First-principles data

At the r²SCAN level, the (100) surface of CaNiGe2 (space group Cmcm) (no spin) shows a surface energy of 1.05 J/m². According to the study of a defect (r²SCAN, against HSE06's band edges), a B dopant on a Si site in 4H-SiC has a dopant's formation energy in mid-gap of 1.36 eV. According to r²SCAN+rVV10, AgCu3Al4Te8 (space group P1) has a shear modulus of 24 GPa and a Young's modulus of 63 GPa. According to HSE06, Ga3In2P3S3 (space group Pmm2, #25) has a computed least direct gap of 2.16 eV, a computed band gap with spin-orbit coupling of 2.16 eV, a density of 4.05 g/cm³ and an energy above competing phases of 21 meV/atom. According to r²SCAN, the (101) facet of sodium barium chromium sulfide NaBa17Cr12S36 (space group C2, #5) has a surface energy of 0.67 J/m². According to MS2, Pd2PtBi intermetallic (space group Pmma, #51) has a volume of 17.0 Å³ per atom. At the r²SCAN+rVV10 level, the magnesium hafnium nitride MgHf4N5 (space group I4/m, #87) shows an energy of formation of -1.91 eV per atom. According to r²SCAN+rVV10, BaCu4Al8 (space group I4/mmm) has a bulk modulus of 96 GPa. According to r²SCAN, a neutral Pd vacancy in LaPdCd (space group P-62m) (Pd-rich) has a defect formation energy of 1.60 eV. At the r²SCAN level, SmErO3 (space group Pnma) shows an energy of formation of -3.81 eV per atom. According to r²SCAN, the calcium lanthanum ruthenium oxide Ca2LaRuO6 (space group Pc, #7) has a bulk modulus of 141 GPa. According to r²SCAN, Ni2Zn5 (space group P4/mbm) has a volume of 13.1 Å³ per atom.